Relaxed structures from a DFT study of BOC(CH3)(CHC(CH3)(O)) adsorbed on Mo(111)

They can include metastable forms and reference structures, such as a clean host or a free molecule. Learned potentials proposed many of the starting structures, and made any amorphous part.

A slab (BC5H7Mo84O2), relaxed in rev-vdW-DF2 with the first 42 atoms held:
99
Lattice="11.7814 0 0 -5.8907 10.203 0 0 0 27.5" pbc="T T F"
Mo 9.257 0.486 6
Mo 1.683 1.943 6
Mo 5.891 3.401 6
Mo -1.683 4.859 6
Mo 2.525 6.316 6
Mo 6.732 7.774 6
Mo -0.841 9.231 6
Mo 6.732 0.972 6.909
Mo -0.841 2.429 6.909
Mo 3.366 3.887 6.909
Mo 7.574 5.344 6.909
Mo 0 6.802 6.909
Mo 4.208 8.26 6.909
Mo -3.366 9.717 6.909
Mo 0 0 7.818
Mo 4.208 1.458 7.818
Mo 8.415 2.915 7.818
Mo 0.842 4.373 7.818
Mo 5.049 5.83 7.818
Mo -2.525 7.288 7.818
Mo 1.683 8.745 7.818
Mo 9.257 0.486 8.727
Mo 1.683 1.943 8.727
Mo 5.891 3.401 8.727
Mo -1.683 4.859 8.727
Mo 2.525 6.316 8.727
Mo 6.732 7.774 8.727
Mo -0.841 9.231 8.727
Mo 6.732 0.972 9.636
Mo -0.841 2.429 9.636
Mo 3.366 3.887 9.636
Mo 7.574 5.344 9.636
Mo 0 6.802 9.636
Mo 4.208 8.26 9.636
Mo -3.366 9.717 9.636
Mo 0 0 10.545
Mo 4.208 1.458 10.545
Mo 8.415 2.915 10.545
Mo 0.842 4.373 10.545
Mo 5.049 5.83 10.545
Mo -2.525 7.288 10.545
Mo 1.683 8.745 10.545
Mo 9.252 0.487 11.461
Mo 1.682 1.944 11.458
Mo 5.888 3.398 11.469
Mo -1.676 4.856 11.466
Mo 2.524 6.314 11.469
Mo 6.725 7.772 11.461
Mo -0.841 9.24 11.468
Mo 6.727 0.97 12.39
Mo -0.842 2.423 12.395
Mo 3.369 3.88 12.385
Mo 7.575 5.351 12.395
Mo -0.009 6.797 12.396
Mo 4.208 8.254 12.395
Mo -3.367 9.716 12.352
Mo -2.536 7.31 13.236
Mo 4.178 1.436 13.315
Mo 8.414 2.925 13.293
Mo 0.847 4.378 13.313
Mo 5.043 5.817 13.303
Mo 1.678 8.732 13.293
Mo -5.877 10.191 13.277
Mo 9.257 0.477 14.248
Mo 1.66 1.921 14.205
Mo 6.741 7.777 14.244
Mo -0.847 9.195 14.231
Mo 5.887 3.387 14.267
Mo -1.709 4.907 14.274
Mo 2.518 6.317 14.277
Mo 6.734 0.957 15.004
Mo -0.87 2.432 15.03
Mo 7.588 5.374 15.025
Mo -0.041 6.817 15.035
Mo 4.199 8.251 15.02
Mo 3.386 3.889 15.077
Mo -3.388 9.665 15.137
Mo 8.412 2.92 15.74
Mo 1.688 8.75 15.74
Mo 11.707 0.037 15.835
Mo 4.255 1.498 15.802
Mo 0.827 4.378 15.762
Mo 5.061 5.827 15.757
Mo -2.53 7.304 15.925
B 2.117 2.427 16.375
C -4.349 9.723 17.431
C -2.959 9.275 17.482
O 1.742 1.961 17.629
H -5.026 8.866 17.624
C 0.905 0.808 17.697
O -2.782 7.925 17.747
H -0.892 9.795 17.845
H 3.849 0.996 18.037
C -1.898 10.104 18.166
H -0.645 1.845 18.776
H 11.027 0.068 18.876
C -0.056 0.919 18.858
H -1.966 9.953 19.259
H 0.487 0.93 19.822

A slab (BC5H7Mo84O2), relaxed in rev-vdW-DF2 with the first 42 atoms held:
99
Lattice="11.7814 0 0 -5.8907 10.203 0 0 0 27.5" pbc="T T F"
Mo 9.257 0.486 6
Mo 1.683 1.943 6
Mo 5.891 3.401 6
Mo -1.683 4.859 6
Mo 2.525 6.316 6
Mo 6.732 7.774 6
Mo -0.841 9.231 6
Mo 6.732 0.972 6.909
Mo -0.841 2.429 6.909
Mo 3.366 3.887 6.909
Mo 7.574 5.344 6.909
Mo 0 6.802 6.909
Mo 4.208 8.26 6.909
Mo -3.366 9.717 6.909
Mo 0 0 7.818
Mo 4.208 1.458 7.818
Mo 8.415 2.915 7.818
Mo 0.842 4.373 7.818
Mo 5.049 5.83 7.818
Mo -2.525 7.288 7.818
Mo 1.683 8.745 7.818
Mo 9.257 0.486 8.727
Mo 1.683 1.943 8.727
Mo 5.891 3.401 8.727
Mo -1.683 4.859 8.727
Mo 2.525 6.316 8.727
Mo 6.732 7.774 8.727
Mo -0.841 9.231 8.727
Mo 6.732 0.972 9.636
Mo -0.841 2.429 9.636
Mo 3.366 3.887 9.636
Mo 7.574 5.344 9.636
Mo 0 6.802 9.636
Mo 4.208 8.26 9.636
Mo -3.366 9.717 9.636
Mo 0 0 10.545
Mo 4.208 1.458 10.545
Mo 8.415 2.915 10.545
Mo 0.842 4.373 10.545
Mo 5.049 5.83 10.545
Mo -2.525 7.288 10.545
Mo 1.683 8.745 10.545
Mo 9.257 0.487 11.46
Mo 1.689 1.944 11.466
Mo 5.886 3.4 11.467
Mo -1.681 4.862 11.467
Mo 2.528 6.314 11.473
Mo 6.729 7.775 11.451
Mo -0.848 9.228 11.464
Mo 6.725 0.96 12.394
Mo -0.839 2.424 12.388
Mo 3.366 3.888 12.406
Mo 7.57 5.336 12.383
Mo 0.006 6.806 12.402
Mo 4.197 8.262 12.378
Mo -3.369 9.715 12.399
Mo 4.19 1.444 13.3
Mo 8.407 2.915 13.287
Mo 0.841 4.366 13.301
Mo 5.047 5.84 13.297
Mo -2.529 7.28 13.297
Mo 1.688 8.745 13.268
Mo 5.87 10.2 13.292
Mo 9.233 0.478 14.221
Mo 6.708 7.781 14.192
Mo 1.671 1.918 14.275
Mo 5.86 3.4 14.257
Mo -1.671 4.86 14.268
Mo 2.51 6.338 14.271
Mo -0.832 9.216 14.277
Mo 6.723 0.959 15.01
Mo -0.852 2.415 15.017
Mo 3.368 3.911 15.027
Mo 7.585 5.295 15.021
Mo 0.043 6.811 15.039
Mo 4.168 8.259 15.097
Mo -3.399 9.701 15.066
Mo 4.19 1.442 15.744
Mo 8.399 2.906 15.742
Mo 0.842 4.339 15.743
Mo 11.719 0.046 15.79
Mo 5.055 5.931 15.848
Mo -2.542 7.262 15.76
Mo 1.647 8.788 15.865
B 7.04 7.232 16.364
C 4.791 7.5 17.429
O 6.185 6.997 17.481
C 4.818 8.992 17.624
O 2.463 9.234 17.672
C 3.648 9.702 17.958
H 8.908 1.53 18.221
H 5.728 9.334 18.153
H 4.07 5.629 18.296
C 4.032 6.719 18.488
H 2.977 7.016 18.501
C 9.562 0.79 18.716
H 10.574 1.205 18.813
H 4.481 6.894 19.483
H 9.143 0.615 19.722

A slab (BC5H7Mo84O2), relaxed in rev-vdW-DF2 with the first 42 atoms held:
99
Lattice="11.7814 0 0 -5.8907 10.203 0 0 0 27.5" pbc="T T F"
Mo 9.257 0.486 6
Mo 1.683 1.943 6
Mo 5.891 3.401 6
Mo -1.683 4.859 6
Mo 2.525 6.316 6
Mo 6.732 7.774 6
Mo -0.841 9.231 6
Mo 6.732 0.972 6.909
Mo -0.841 2.429 6.909
Mo 3.366 3.887 6.909
Mo 7.574 5.344 6.909
Mo 0 6.802 6.909
Mo 4.208 8.26 6.909
Mo -3.366 9.717 6.909
Mo 0 0 7.818
Mo 4.208 1.458 7.818
Mo 8.415 2.915 7.818
Mo 0.842 4.373 7.818
Mo 5.049 5.83 7.818
Mo -2.525 7.288 7.818
Mo 1.683 8.745 7.818
Mo 9.257 0.486 8.727
Mo 1.683 1.943 8.727
Mo 5.891 3.401 8.727
Mo -1.683 4.859 8.727
Mo 2.525 6.316 8.727
Mo 6.732 7.774 8.727
Mo -0.841 9.231 8.727
Mo 6.732 0.972 9.636
Mo -0.841 2.429 9.636
Mo 3.366 3.887 9.636
Mo 7.574 5.344 9.636
Mo 0 6.802 9.636
Mo 4.208 8.26 9.636
Mo -3.366 9.717 9.636
Mo 0 0 10.545
Mo 4.208 1.458 10.545
Mo 8.415 2.915 10.545
Mo 0.842 4.373 10.545
Mo 5.049 5.83 10.545
Mo -2.525 7.288 10.545
Mo 1.683 8.745 10.545
Mo 9.252 0.492 11.468
Mo 1.682 1.945 11.472
Mo 5.895 3.399 11.456
Mo -1.693 4.851 11.467
Mo 2.522 6.306 11.461
Mo 6.739 7.779 11.463
Mo -0.84 9.235 11.466
Mo 6.737 0.966 12.376
Mo -0.849 2.43 12.405
Mo 3.367 3.878 12.393
Mo 7.565 5.351 12.368
Mo -0.006 6.795 12.38
Mo 4.208 8.251 12.389
Mo -3.371 9.722 12.392
Mo 11.769 0.008 13.305
Mo 4.209 1.455 13.3
Mo 8.38 2.923 13.341
Mo 0.846 4.365 13.306
Mo 5.066 5.836 13.274
Mo -2.544 7.277 13.292
Mo 1.689 8.727 13.287
Mo 5.867 3.417 14.197
Mo -1.7 4.851 14.229
Mo 2.537 6.305 14.246
Mo 6.716 7.773 14.221
Mo 9.269 0.487 14.261
Mo 1.675 1.951 14.282
Mo -0.875 9.228 14.252
Mo 6.772 0.864 15.046
Mo -0.874 2.442 15.041
Mo -0.014 6.8 15.001
Mo 4.219 8.24 15.028
Mo -3.393 9.709 15.022
Mo 3.359 3.932 15.081
Mo 7.56 5.38 15.111
Mo 11.769 0.006 15.751
Mo 4.194 1.452 15.797
Mo 0.778 4.394 15.755
Mo -2.471 7.351 15.76
Mo 1.694 8.684 15.755
Mo 8.319 2.916 15.856
Mo 5.009 5.814 15.869
B 6.1 2.549 16.321
O 7.842 4.634 17.111
O 5.231 2.813 17.404
C 4.614 4.13 17.537
C 6.884 5.484 17.6
H -3.403 7.072 17.843
C 5.53 5.185 17.936
H 2.672 3.276 18.024
C 3.399 3.992 18.439
C 7.495 6.638 18.362
H 2.894 4.963 18.546
H 6.782 7.457 18.516
H 5.079 5.937 18.597
H 7.874 6.284 19.337
H 3.699 3.632 19.44

A slab (BC5H7Mo84O2), relaxed in rev-vdW-DF2 with the first 42 atoms held:
99
Lattice="11.7814 0 0 -5.8907 10.203 0 0 0 27.5" pbc="T T F"
Mo 9.257 0.486 6
Mo 1.683 1.943 6
Mo 5.891 3.401 6
Mo -1.683 4.859 6
Mo 2.525 6.316 6
Mo 6.732 7.774 6
Mo -0.841 9.231 6
Mo 6.732 0.972 6.909
Mo -0.841 2.429 6.909
Mo 3.366 3.887 6.909
Mo 7.574 5.344 6.909
Mo 0 6.802 6.909
Mo 4.208 8.26 6.909
Mo -3.366 9.717 6.909
Mo 0 0 7.818
Mo 4.208 1.458 7.818
Mo 8.415 2.915 7.818
Mo 0.842 4.373 7.818
Mo 5.049 5.83 7.818
Mo -2.525 7.288 7.818
Mo 1.683 8.745 7.818
Mo 9.257 0.486 8.727
Mo 1.683 1.943 8.727
Mo 5.891 3.401 8.727
Mo -1.683 4.859 8.727
Mo 2.525 6.316 8.727
Mo 6.732 7.774 8.727
Mo -0.841 9.231 8.727
Mo 6.732 0.972 9.636
Mo -0.841 2.429 9.636
Mo 3.366 3.887 9.636
Mo 7.574 5.344 9.636
Mo 0 6.802 9.636
Mo 4.208 8.26 9.636
Mo -3.366 9.717 9.636
Mo 0 0 10.545
Mo 4.208 1.458 10.545
Mo 8.415 2.915 10.545
Mo 0.842 4.373 10.545
Mo 5.049 5.83 10.545
Mo -2.525 7.288 10.545
Mo 1.683 8.745 10.545
Mo 9.262 0.484 11.467
Mo 1.683 1.943 11.456
Mo 5.889 3.397 11.466
Mo -1.683 4.862 11.466
Mo 2.527 6.319 11.462
Mo 6.731 7.776 11.472
Mo -0.845 9.233 11.469
Mo 6.731 0.976 12.397
Mo -0.836 2.425 12.354
Mo 3.36 3.883 12.389
Mo 7.577 5.332 12.399
Mo -0.007 6.799 12.393
Mo 4.212 8.26 12.391
Mo -3.373 9.707 12.384
Mo 0 0.012 13.309
Mo 4.197 1.444 13.307
Mo 8.448 2.91 13.274
Mo 0.823 4.369 13.28
Mo 5.047 5.826 13.293
Mo -2.538 7.292 13.309
Mo 1.672 8.749 13.293
Mo 9.234 0.493 14.214
Mo 1.672 1.959 14.198
Mo -1.696 4.838 14.244
Mo 2.506 6.32 14.238
Mo 5.924 3.4 14.262
Mo 6.71 7.763 14.267
Mo -0.851 9.235 14.266
Mo 6.747 0.992 15.019
Mo 3.368 3.902 15.021
Mo 7.574 5.324 15.031
Mo -0.011 6.808 15.018
Mo 4.191 8.266 15.018
Mo -0.802 2.427 15.121
Mo -3.393 9.672 15.081
Mo 5.032 5.825 15.742
Mo 1.673 8.727 15.737
Mo 11.73 0.012 15.844
Mo 4.198 1.47 15.768
Mo 0.916 4.406 15.834
Mo -2.531 7.266 15.767
Mo 8.42 2.867 15.87
B 1.919 1.209 16.4
C -1.118 1.975 17.41
O 9.331 2.355 17.526
C -0.196 3.118 17.487
O 1.921 1.907 17.6
C 1.235 3.152 17.695
H 4.675 9.972 17.727
H -0.719 4.039 17.794
C 10.941 0.717 18.221
H 0.207 0.609 18.533
H 2.893 4.114 18.678
C 1.807 3.993 18.81
H 1.349 4.995 18.825
H 10.31 0.761 19.125
H 1.622 3.525 19.795

A slab (BC5H7Mo84O2), relaxed in rev-vdW-DF2 with the first 42 atoms held:
99
Lattice="11.7814 0 0 -5.8907 10.203 0 0 0 27.5" pbc="T T F"
Mo 9.257 0.486 6
Mo 1.683 1.943 6
Mo 5.891 3.401 6
Mo -1.683 4.859 6
Mo 2.525 6.316 6
Mo 6.732 7.774 6
Mo -0.841 9.231 6
Mo 6.732 0.972 6.909
Mo -0.841 2.429 6.909
Mo 3.366 3.887 6.909
Mo 7.574 5.344 6.909
Mo 0 6.802 6.909
Mo 4.208 8.26 6.909
Mo -3.366 9.717 6.909
Mo 0 0 7.818
Mo 4.208 1.458 7.818
Mo 8.415 2.915 7.818
Mo 0.842 4.373 7.818
Mo 5.049 5.83 7.818
Mo -2.525 7.288 7.818
Mo 1.683 8.745 7.818
Mo 9.257 0.486 8.727
Mo 1.683 1.943 8.727
Mo 5.891 3.401 8.727
Mo -1.683 4.859 8.727
Mo 2.525 6.316 8.727
Mo 6.732 7.774 8.727
Mo -0.841 9.231 8.727
Mo 6.732 0.972 9.636
Mo -0.841 2.429 9.636
Mo 3.366 3.887 9.636
Mo 7.574 5.344 9.636
Mo 0 6.802 9.636
Mo 4.208 8.26 9.636
Mo -3.366 9.717 9.636
Mo 0 0 10.545
Mo 4.208 1.458 10.545
Mo 8.415 2.915 10.545
Mo 0.842 4.373 10.545
Mo 5.049 5.83 10.545
Mo -2.525 7.288 10.545
Mo 1.683 8.745 10.545
Mo 9.258 0.482 11.469
Mo 1.685 1.945 11.469
Mo 5.887 3.4 11.469
Mo -1.689 4.86 11.461
Mo 2.519 6.316 11.455
Mo 6.732 7.775 11.466
Mo -0.838 9.234 11.467
Mo 6.724 0.965 12.395
Mo -0.841 2.421 12.396
Mo 3.367 3.888 12.361
Mo 7.565 5.339 12.391
Mo 0.004 6.791 12.388
Mo 4.218 8.253 12.374
Mo -3.367 9.719 12.393
Mo 4.191 1.491 13.3
Mo 8.406 2.911 13.295
Mo 0.854 4.361 13.286
Mo 5.03 5.82 13.271
Mo -2.533 7.285 13.293
Mo 1.699 8.741 13.309
Mo 5.888 10.196 13.3
Mo 5.884 3.416 14.224
Mo -1.681 4.842 14.236
Mo 2.536 6.299 14.186
Mo 9.235 0.483 14.263
Mo 1.674 1.965 14.257
Mo 6.723 7.738 14.261
Mo -0.859 9.243 14.255
Mo 6.71 0.97 15.02
Mo -0.858 2.415 15.024
Mo 7.547 5.335 15.02
Mo -0.03 6.798 15.017
Mo -3.367 9.726 15.018
Mo 4.27 8.277 15.057
Mo 3.34 3.901 15.152
Mo 8.413 2.913 15.74
Mo -2.537 7.287 15.742
Mo 0.021 0.002 15.759
Mo 4.24 1.376 15.796
Mo 0.771 4.433 15.828
Mo 1.647 8.714 15.785
Mo 5.062 5.774 15.974
B 3.08 6.968 16.377
H 5.363 2.476 17.507
C 3.899 4.115 17.47
C 2.441 4.274 17.498
O 2.318 6.723 17.509
C 1.635 5.476 17.642
O 4.712 5.174 17.805
H 1.928 3.37 17.867
H 3.643 2.008 17.998
C 4.422 2.804 18.018
H -0.039 6.407 18.623
H 0.017 4.637 18.812
C 0.633 5.549 18.77
H 4.701 2.915 19.082
H 1.144 5.661 19.744
